Relaxed structures from a DFT study of In on Si's site at the C core of the Frank partial of vacancy type in SiC (P63mc)

They can include metastable forms and reference structures, such as a clean host or a free molecule. Learned potentials proposed many of the starting structures, and made any amorphous part.

The defect in the dipole's cell (C360InSi359, charge -1), relaxed in r2SCAN:
720
Lattice="15.9459 -19.0004 0.0069 16.0182 19.0004 0.1043 0 0 12.3107" pbc="T T T"
C 15.936 -9.075 0.031
Si 19.471 -8.43 0.049
C 21.25 -8.987 0.052
C 14.195 -6.491 0.051
C 19.478 -6.542 0.072
Si 15.979 -5.928 0.069
Si 21.233 -5.861 0.075
C 16.029 -4.059 0.105
C 21.251 -3.995 0.094
C 10.712 -3.725 0.069
Si 17.791 -3.435 0.11
Si 12.547 -3.337 0.104
C 17.872 -1.563 0.15
C 8.983 3.15 0.093
Si 10.741 3.794 0.141
Si 21.249 3.989 0.146
C 10.709 5.651 0.111
Si 7.123 5.772 0.061
C 21.277 5.849 0.106
C 16.013 5.931 0.122
Si 12.465 6.392 0.116
Si 17.771 6.569 0.114
C 7.126 7.678 0.062
C 12.475 8.269 0.095
C 17.769 8.462 0.09
Si 10.663 8.691 0.084
Si 15.992 9.078 0.09
C 10.664 10.573 0.064
C 12.685 -1.52 0.186
Si 16.128 -0.934 0.16
Si 21.357 -0.913 0.151
Si 10.964 -0.844 0.229
C 16.129 0.931 0.191
Si 14.387 1.548 0.203
Si 19.539 1.551 0.221
C 14.296 3.412 0.159
C 19.494 3.421 0.155
Si 16.031 4.055 0.151
C 11.159 0.91 0.265
C 21.277 0.917 0.303
In 9.036 1.09 0.475
Si 6.358 0.19 1.263
C 25.258 0.461 1.345
C 7.992 -3.338 1.415
C 2.62 -2.909 1.446
Si 4.451 -2.321 1.423
C 4.48 -0.372 1.356
Si 0.789 0.322 1.427
C 16.785 -16.754 1.471
C 18.622 -14.201 1.521
C 13.235 -14.039 1.5
Si 15.035 -13.49 1.513
Si 20.414 -13.516 1.549
C 15.043 -11.572 1.543
C 9.732 -11.102 1.518
Si 13.288 -10.824 1.536
C 7.944 -8.394 1.502
Si 11.514 -8.152 1.54
C 6.16 -5.687 1.479
Si 7.968 -5.235 1.465
Si 24.227 -1.102 1.539
C 30.89 -0.307 1.538
Si 27.185 0.531 1.479
C 6.359 2.301 1.489
Si 2.672 2.875 1.471
C 20.403 -11.582 1.575
Si 18.61 -10.995 1.562
C 18.597 -9.094 1.581
C 13.267 -8.934 1.555
C 23.923 -8.735 1.601
Si 16.829 -8.456 1.577
Si 22.116 -8.298 1.596
C 16.843 -6.567 1.604
C 22.116 -6.43 1.61
C 11.52 -6.274 1.559
Si 18.607 -5.933 1.614
Si 13.337 -5.833 1.593
Si 23.864 -5.707 1.6
C 18.645 -4.061 1.642
C 13.397 -3.988 1.64
C 23.842 -3.886 1.598
Si 15.177 -3.416 1.65
Si 20.394 -3.402 1.642
Si 9.819 -3.029 1.614
Si 25.496 -2.974 1.592
C 29.108 -2.932 1.566
C 27.367 2.52 1.562
Si 29.189 3.025 1.575
Si 8.049 3.396 1.629
Si 23.879 3.799 1.577
C 8.018 5.292 1.64
C 23.934 5.645 1.588
Si 25.755 6.001 1.601
Si 9.782 6.121 1.645
Si 20.416 6.506 1.643
C 9.798 8.002 1.629
Si 7.981 8.387 1.608
C 15.126 8.425 1.634
C 20.418 8.387 1.622
Si 23.995 8.72 1.609
Si 13.332 8.947 1.63
Si 18.655 9.074 1.625
C 13.32 10.847 1.608
C 18.64 10.971 1.606
Si 11.511 11.303 1.602
Si 22.2 11.408 1.603
Si 16.857 11.631 1.604
C 11.495 13.219 1.589
C 16.837 13.553 1.583
Si 13.216 14.09 1.581
Si 18.634 14.167 1.577
Si 14.97 16.754 1.555
C 15.274 -1.553 1.698
C 20.49 -1.542 1.683
Si 13.541 -0.91 1.719
Si 18.729 -0.936 1.693
Si 16.958 1.562 1.73
C 11.682 3.334 1.697
C 16.898 3.439 1.694
C 22.094 3.359 1.69
Si 13.409 3.992 1.693
Si 18.641 4.054 1.69
C 13.377 5.848 1.66
C 18.643 5.93 1.657
Si 15.127 6.537 1.657
C 9.927 -1.213 1.82
C 13.588 0.931 1.766
C 18.698 0.928 1.75
Si 11.837 1.511 1.781
Si 22.168 1.514 1.881
C 8.694 -0.205 2.224
C 7.231 -0.642 2.681
Si 24.478 1.275 2.831
Si 7.151 -2.557 2.918
Si 3.563 0.298 2.923
C 14.042 -16.693 3.005
Si 15.877 -16.1 3.014
C 15.916 -14.174 3.047
Si 12.384 -13.299 3.044
Si 8.846 -7.855 3.042
C 8.83 -5.961 3.022
Si 5.301 -4.966 3.01
C 5.322 -3.038 2.974
C 1.712 -0.328 2.958
C 28.058 -0.269 3.04
C 3.59 2.233 3.003
Si 5.414 2.909 3.03
Si 17.717 -13.557 3.063
C 17.718 -11.637 3.094
C 12.385 -11.387 3.071
Si 15.944 -10.97 3.087
Si 21.261 -10.873 3.125
Si 10.638 -10.572 3.061
C 15.936 -9.075 3.109
C 21.248 -8.986 3.13
C 10.6 -8.684 3.072
Si 14.178 -8.368 3.102
Si 19.471 -8.429 3.127
Si 24.799 -8.034 3.141
C 14.196 -6.491 3.129
C 19.478 -6.542 3.149
C 24.799 -6.163 3.138
Si 15.98 -5.928 3.146
Si 10.66 -5.581 3.099
Si 26.521 -5.265 3.135
Si 22.989 -3.314 3.136
C 26.491 -3.335 3.128
Si 28.157 -2.332 3.1
C 23.154 -1.417 3.11
Si 29.96 0.355 3.073
C 24.699 3.092 3.094
Si 26.545 3.324 3.111
C 5.384 4.881 3.085
C 26.603 5.245 3.136
Si 23.075 6.327 3.139
C 23.077 8.2 3.146
C 10.664 10.571 3.144
C 21.302 10.84 3.145
C 15.974 10.981 3.147
Si 14.175 11.554 3.143
Si 19.534 11.579 3.142
C 14.146 13.495 3.123
C 19.518 13.493 3.121
Si 15.926 14.186 3.119
C 15.899 16.115 3.097
Si 17.724 16.747 3.086
Si 21.233 -5.862 3.152
C 16.03 -4.059 3.182
C 21.251 -3.996 3.172
C 10.707 -3.725 3.152
Si 17.791 -3.435 3.188
Si 12.543 -3.335 3.181
C 17.873 -1.563 3.228
Si 16.13 -0.933 3.237
Si 21.357 -0.913 3.228
C 8.99 2.873 3.19
C 14.298 3.413 3.238
C 19.495 3.421 3.233
Si 10.736 3.747 3.223
Si 21.25 3.989 3.224
Si 16.033 4.057 3.229
C 10.691 5.613 3.191
Si 7.111 5.779 3.159
C 21.277 5.849 3.184
C 16.013 5.931 3.2
Si 12.459 6.377 3.193
Si 17.771 6.57 3.193
C 7.121 7.682 3.152
C 12.469 8.259 3.173
C 17.77 8.462 3.169
Si 10.661 8.689 3.164
Si 21.321 8.952 3.157
Si 15.992 9.077 3.168
C 12.681 -1.51 3.262
Si 10.961 -0.867 3.304
C 16.135 0.932 3.274
Si 14.397 1.552 3.285
Si 19.54 1.551 3.299
C 11.035 0.922 3.352
C 21.278 0.917 3.381
Si 9.21 1.011 3.496
Si 6.342 0.19 4.314
C 4.479 -0.372 4.431
C 25.259 0.461 4.423
C 16.783 -16.755 4.548
Si 7.969 -5.234 4.545
C 7.991 -3.335 4.495
C 2.618 -2.91 4.525
Si 4.447 -2.321 4.5
Si 0.787 0.321 4.505
Si 2.669 2.874 4.548
C 18.618 -14.201 4.599
C 13.235 -14.039 4.578
Si 15.034 -13.49 4.591
Si 20.408 -13.516 4.627
C 15.043 -11.572 4.62
C 9.732 -11.103 4.596
Si 18.608 -10.995 4.64
Si 13.287 -10.825 4.614
C 13.267 -8.934 4.633
C 7.944 -8.393 4.581
Si 11.514 -8.152 4.618
C 11.521 -6.274 4.637
C 6.161 -5.685 4.557
C 29.107 -2.932 4.644
Si 24.227 -1.102 4.616
C 30.889 -0.307 4.616
Si 27.186 0.531 4.556
C 6.349 2.279 4.559
C 27.366 2.52 4.64
Si 14.969 16.754 4.633
C 20.4 -11.583 4.653
C 18.597 -9.094 4.659
C 23.925 -8.736 4.68
Si 16.829 -8.456 4.655
Si 22.118 -8.3 4.674
C 16.843 -6.567 4.681
C 22.116 -6.432 4.688
Si 18.608 -5.934 4.692
Si 13.338 -5.832 4.669
Si 23.864 -5.707 4.678
C 18.645 -4.062 4.72
C 13.397 -3.984 4.715
C 23.842 -3.886 4.675
Si 15.179 -3.416 4.726
Si 20.394 -3.402 4.719
Si 9.811 -3.012 4.686
Si 25.496 -2.974 4.67
Si 29.189 3.025 4.653
Si 8.041 3.309 4.705
Si 23.879 3.799 4.654
C 8.029 5.228 4.696
C 23.934 5.644 4.666
C 13.373 5.844 4.738
C 18.643 5.931 4.735
Si 25.755 6.001 4.679
Si 9.778 6.101 4.721
Si 15.126 6.536 4.734
Si 20.416 6.506 4.721
C 9.797 7.989 4.705
Si 7.982 8.386 4.686
C 15.124 8.423 4.711
C 20.418 8.388 4.7
Si 23.995 8.72 4.687
Si 13.329 8.942 4.708
Si 18.655 9.074 4.704
C 13.32 10.844 4.685
C 18.64 10.971 4.686
Si 11.511 11.302 4.68
Si 22.201 11.409 4.681
Si 16.857 11.631 4.682
C 11.496 13.218 4.667
C 16.837 13.552 4.662
Si 13.216 14.089 4.659
Si 18.634 14.167 4.655
C 15.275 -1.552 4.773
C 20.491 -1.542 4.761
Si 13.543 -0.914 4.795
Si 18.73 -0.936 4.77
C 13.567 0.928 4.829
C 18.701 0.929 4.83
Si 16.962 1.563 4.809
C 11.681 3.324 4.777
C 16.899 3.439 4.772
C 22.095 3.359 4.767
Si 13.41 3.99 4.77
Si 18.643 4.055 4.768
C 9.936 -1.178 4.884
Si 11.822 1.507 4.869
Si 22.169 1.514 4.958
C 8.75 -0.069 5.155
C 7.268 -0.566 5.711
Si 24.479 1.275 5.908
Si 7.178 -2.517 5.989
C 1.712 -0.328 6.035
Si 3.562 0.299 6
C 14.041 -16.693 6.083
Si 15.876 -16.1 6.093
C 15.914 -14.174 6.125
Si 17.715 -13.558 6.141
Si 12.384 -13.299 6.122
C 12.385 -11.387 6.148
Si 10.638 -10.573 6.138
C 10.6 -8.684 6.149
Si 8.847 -7.854 6.12
C 8.833 -5.958 6.1
Si 5.311 -4.953 6.088
C 5.341 -3.012 6.051
C 28.058 -0.269 6.118
C 3.587 2.233 6.079
Si 5.41 2.904 6.105
C 17.717 -11.637 6.171
Si 15.943 -10.97 6.165
Si 21.265 -10.881 6.199
C 15.936 -9.075 6.186
C 21.252 -8.991 6.207
Si 14.179 -8.367 6.178
Si 19.472 -8.432 6.204
Si 24.8 -8.033 6.218
C 14.197 -6.49 6.205
C 19.48 -6.544 6.227
C 24.8 -6.162 6.216
Si 15.981 -5.928 6.223
Si 21.234 -5.862 6.23
Si 10.661 -5.574 6.173
Si 26.521 -5.264 6.212
C 21.252 -3.996 6.25
C 10.708 -3.712 6.221
Si 22.989 -3.314 6.214
C 26.491 -3.335 6.206
Si 28.157 -2.332 6.178
C 23.155 -1.418 6.188
Si 29.96 0.355 6.152
C 24.699 3.092 6.172
Si 26.545 3.324 6.189
C 5.384 4.874 6.158
C 26.603 5.245 6.213
Si 7.121 5.75 6.221
Si 23.076 6.327 6.217
C 7.127 7.662 6.219
C 23.077 8.2 6.224
C 17.769 8.462 6.247
Si 10.66 8.685 6.241
Si 21.322 8.953 6.234
Si 15.992 9.077 6.246
C 10.664 10.569 6.22
C 21.303 10.842 6.223
C 15.974 10.981 6.225
Si 14.174 11.553 6.22
Si 19.537 11.583 6.22
C 14.146 13.495 6.201
C 19.525 13.502 6.199
Si 15.927 14.187 6.197
C 15.899 16.116 6.175
Si 17.724 16.747 6.165
C 16.031 -4.059 6.258
Si 17.792 -3.435 6.265
Si 12.546 -3.335 6.257
C 17.873 -1.563 6.304
C 12.689 -1.511 6.338
Si 16.13 -0.934 6.313
Si 21.358 -0.913 6.306
C 16.126 0.931 6.345
C 8.991 2.87 6.274
C 14.296 3.411 6.314
C 19.496 3.422 6.311
Si 10.736 3.746 6.306
Si 21.25 3.989 6.302
Si 16.032 4.056 6.306
C 10.691 5.609 6.268
C 21.278 5.849 6.262
C 16.012 5.93 6.277
Si 12.458 6.375 6.272
Si 17.771 6.57 6.27
C 12.469 8.256 6.251
Si 10.975 -0.867 6.387
C 11.046 0.922 6.44
Si 14.386 1.55 6.358
Si 19.543 1.551 6.377
C 21.28 0.917 6.459
Si 9.225 1.027 6.562
Si 6.355 0.222 7.372
C 4.487 -0.361 7.505
C 25.258 0.461 7.501
C 16.784 -16.754 7.626
C 6.164 -5.679 7.634
Si 7.972 -5.228 7.621
C 7.999 -3.325 7.567
C 2.625 -2.905 7.602
Si 4.456 -2.309 7.578
Si 0.789 0.322 7.583
Si 27.185 0.531 7.634
C 6.35 2.286 7.635
Si 2.67 2.875 7.627
C 18.619 -14.201 7.676
C 13.235 -14.039 7.656
Si 15.034 -13.49 7.669
Si 20.408 -13.518 7.703
C 15.043 -11.572 7.698
C 20.4 -11.584 7.728
C 9.732 -11.103 7.674
Si 18.608 -10.995 7.717
Si 13.288 -10.824 7.692
C 18.597 -9.094 7.736
C 13.267 -8.934 7.71
Si 16.829 -8.456 7.732
C 7.944 -8.393 7.657
Si 11.515 -8.152 7.693
C 11.522 -6.274 7.709
Si 13.339 -5.833 7.745
Si 25.496 -2.974 7.748
C 29.108 -2.932 7.722
Si 24.227 -1.102 7.694
C 30.89 -0.307 7.694
C 27.366 2.52 7.718
Si 29.189 3.025 7.731
Si 23.879 3.799 7.732
C 23.934 5.645 7.744
C 11.496 13.218 7.744
C 16.84 13.555 7.739
Si 13.217 14.09 7.736
Si 18.638 14.172 7.733
Si 14.97 16.755 7.711
C 23.925 -8.736 7.753
Si 22.118 -8.3 7.751
C 16.843 -6.567 7.759
C 22.116 -6.432 7.766
Si 18.608 -5.934 7.769
Si 23.864 -5.706 7.756
C 18.645 -4.062 7.797
C 13.399 -3.986 7.79
C 23.842 -3.886 7.753
Si 15.181 -3.417 7.803
Si 20.394 -3.402 7.797
Si 9.818 -3.012 7.764
C 15.278 -1.553 7.85
C 20.49 -1.542 7.838
Si 18.73 -0.936 7.848
Si 8.043 3.309 7.791
C 16.9 3.439 7.848
C 22.095 3.359 7.845
Si 13.411 3.989 7.849
Si 18.643 4.055 7.845
C 8.03 5.227 7.771
C 13.374 5.843 7.816
C 18.643 5.931 7.812
Si 25.756 6.001 7.757
Si 9.778 6.101 7.8
Si 15.126 6.536 7.812
Si 20.416 6.507 7.798
C 9.797 7.989 7.781
Si 7.982 8.386 7.756
C 15.124 8.423 7.789
C 20.418 8.388 7.777
Si 23.995 8.72 7.764
Si 13.329 8.942 7.785
Si 18.656 9.076 7.781
C 13.32 10.844 7.762
C 18.641 10.974 7.763
Si 11.511 11.302 7.756
Si 22.202 11.412 7.759
Si 16.858 11.633 7.759
Si 13.549 -0.914 7.876
C 13.57 0.928 7.906
C 18.701 0.928 7.903
Si 16.962 1.562 7.882
C 11.682 3.323 7.856
C 9.95 -1.18 7.953
Si 11.824 1.505 7.962
Si 22.169 1.514 8.037
C 8.76 -0.062 8.179
C 7.277 -0.566 8.75
Si 24.478 1.275 8.987
C 5.346 -3.007 9.127
Si 7.184 -2.51 9.062
C 1.717 -0.326 9.112
Si 3.569 0.304 9.079
C 14.042 -16.692 9.161
Si 15.877 -16.099 9.171
C 15.916 -14.174 9.203
Si 17.717 -13.558 9.219
Si 12.384 -13.299 9.2
C 17.718 -11.637 9.249
C 12.385 -11.387 9.226
Si 15.944 -10.97 9.243
Si 10.638 -10.572 9.216
C 10.601 -8.683 9.226
Si 8.847 -7.855 9.196
C 8.834 -5.961 9.174
Si 10.664 -5.581 9.246
Si 5.314 -4.949 9.166
C 28.058 -0.269 9.196
Si 29.961 0.355 9.229
C 3.591 2.237 9.158
Si 5.417 2.907 9.188
C 24.7 3.093 9.25
C 5.385 4.879 9.233
Si 17.728 16.75 9.243
Si 21.262 -10.874 9.274
C 15.936 -9.075 9.264
C 21.248 -8.986 9.285
Si 14.178 -8.367 9.256
Si 19.47 -8.429 9.282
Si 24.799 -8.034 9.295
C 14.196 -6.491 9.282
C 19.478 -6.542 9.305
C 24.799 -6.163 9.293
Si 15.98 -5.929 9.301
Si 21.233 -5.862 9.307
Si 26.521 -5.265 9.289
C 16.03 -4.059 9.337
C 21.251 -3.996 9.327
C 10.716 -3.726 9.29
Si 17.792 -3.436 9.343
Si 12.55 -3.339 9.334
Si 22.989 -3.313 9.291
C 26.491 -3.335 9.283
Si 28.157 -2.332 9.256
C 23.154 -1.418 9.266
Si 26.545 3.324 9.267
C 26.603 5.245 9.291
C 10.691 5.611 9.345
Si 7.113 5.778 9.284
C 21.278 5.849 9.339
Si 23.075 6.327 9.294
Si 17.772 6.57 9.347
C 7.121 7.682 9.285
C 23.077 8.2 9.301
C 12.469 8.258 9.328
C 17.77 8.463 9.323
Si 10.661 8.689 9.316
Si 21.322 8.954 9.312
Si 15.992 9.078 9.323
C 10.664 10.571 9.296
C 21.304 10.843 9.3
C 15.975 10.982 9.302
Si 14.175 11.554 9.297
Si 19.538 11.585 9.297
C 14.147 13.496 9.278
C 19.528 13.504 9.276
Si 15.928 14.188 9.274
C 15.901 16.117 9.253
C 17.873 -1.564 9.382
C 12.697 -1.515 9.414
Si 16.13 -0.934 9.393
Si 21.357 -0.913 9.384
C 16.136 0.931 9.418
Si 14.399 1.55 9.432
C 8.99 2.862 9.356
C 14.3 3.412 9.39
C 19.495 3.421 9.388
Si 10.736 3.743 9.386
Si 21.25 3.989 9.379
Si 16.034 4.056 9.383
C 16.014 5.931 9.354
Si 12.458 6.376 9.35
Si 10.986 -0.873 9.466
C 11.039 0.917 9.522
C 21.277 0.917 9.536
Si 19.54 1.551 9.454
Si 9.206 0.994 9.641
Si 6.373 0.202 10.445
C 8.008 -3.339 10.637
C 4.49 -0.359 10.586
C 25.258 0.461 10.578
C 16.785 -16.754 10.704
C 13.235 -14.039 10.734
Si 15.035 -13.49 10.747
C 7.945 -8.393 10.735
C 6.164 -5.682 10.711
Si 7.973 -5.234 10.694
C 2.627 -2.904 10.68
Si 4.461 -2.307 10.657
Si 0.791 0.322 10.661
Si 27.185 0.531 10.712
C 6.367 2.295 10.718
Si 2.672 2.875 10.706
C 18.622 -14.2 10.755
Si 20.414 -13.516 10.782
C 15.043 -11.572 10.776
C 20.403 -11.582 10.806
C 9.732 -11.102 10.751
Si 18.61 -10.995 10.795
Si 13.288 -10.824 10.769
C 18.597 -9.094 10.814
C 13.267 -8.934 10.788
C 23.923 -8.735 10.832
Si 16.829 -8.456 10.81
Si 22.116 -8.298 10.829
Si 11.514 -8.151 10.772
C 16.842 -6.567 10.837
C 22.116 -6.43 10.843
C 11.52 -6.273 10.789
Si 18.607 -5.934 10.847
Si 13.338 -5.834 10.824
Si 23.864 -5.707 10.833
C 23.842 -3.886 10.831
Si 9.833 -3.032 10.834
Si 25.496 -2.974 10.825
C 29.108 -2.932 10.799
Si 24.227 -1.102 10.772
C 30.891 -0.306 10.771
C 27.366 2.52 10.795
Si 29.189 3.025 10.809
Si 23.879 3.799 10.81
C 8.018 5.285 10.821
C 23.934 5.645 10.821
Si 25.755 6.002 10.834
Si 7.981 8.387 10.833
Si 23.995 8.72 10.842
C 13.32 10.847 10.839
C 18.641 10.973 10.839
Si 11.511 11.303 10.834
Si 22.202 11.412 10.836
Si 16.858 11.633 10.837
C 11.495 13.219 10.822
C 16.84 13.555 10.816
Si 13.217 14.09 10.813
Si 18.638 14.172 10.811
Si 14.971 16.755 10.788
C 18.644 -4.061 10.875
C 13.398 -3.988 10.869
Si 15.179 -3.416 10.882
Si 20.394 -3.402 10.875
C 15.277 -1.554 10.929
C 20.49 -1.542 10.916
Si 18.729 -0.936 10.926
C 11.688 3.333 10.93
Si 8.05 3.38 10.852
C 16.898 3.439 10.926
C 22.094 3.359 10.923
Si 13.412 3.992 10.924
Si 18.642 4.054 10.923
C 13.378 5.848 10.893
C 18.643 5.93 10.89
Si 9.78 6.119 10.873
Si 15.128 6.537 10.889
Si 20.416 6.506 10.876
C 9.798 8.002 10.856
C 15.126 8.425 10.866
C 20.418 8.388 10.854
Si 13.332 8.947 10.862
Si 18.656 9.075 10.858
C 9.963 -1.213 11.014
Si 13.544 -0.912 10.958
C 13.591 0.929 10.968
C 18.698 0.928 10.983
Si 11.844 1.51 11.034
Si 16.959 1.561 10.962
C 8.732 -0.201 11.11
Si 22.168 1.514 11.114
C 7.307 -0.634 11.789
Si 7.182 -2.539 12.128
Si 24.478 1.275 12.064
C 14.042 -16.692 12.238
Si 15.878 -16.099 12.248
Si 5.31 -4.956 12.244
C 5.341 -3.017 12.206
C 1.716 -0.327 12.19
Si 3.571 0.302 12.156
C 3.593 2.235 12.236
C 15.916 -14.174 12.281
Si 17.718 -13.557 12.296
Si 12.384 -13.299 12.277
C 17.719 -11.637 12.327
C 12.385 -11.387 12.304
Si 15.945 -10.97 12.32
Si 10.638 -10.572 12.293
C 10.601 -8.684 12.304
Si 14.178 -8.367 12.334
Si 8.847 -7.855 12.274
C 8.832 -5.961 12.254
Si 10.661 -5.58 12.329
Si 28.157 -2.332 12.333
C 23.154 -1.418 12.343
C 28.058 -0.269 12.273
Si 29.961 0.355 12.307
Si 5.421 2.904 12.264
C 24.699 3.092 12.327
Si 26.545 3.324 12.344
C 5.392 4.878 12.314
C 15.9 16.116 12.33
Si 17.726 16.749 12.319
Si 21.265 -10.876 12.354
Si 24.798 -8.034 12.373
C 24.799 -6.162 12.371
Si 26.521 -5.265 12.367
Si 22.989 -3.314 12.369
C 26.491 -3.335 12.361
C 26.603 5.245 12.369
Si 23.075 6.327 12.372
C 23.077 8.2 12.379
Si 21.321 8.953 12.389
C 21.303 10.841 12.377
C 15.974 10.982 12.379
Si 14.175 11.554 12.375
Si 19.537 11.582 12.375
C 14.146 13.496 12.355
C 19.524 13.5 12.354
Si 15.927 14.188 12.351
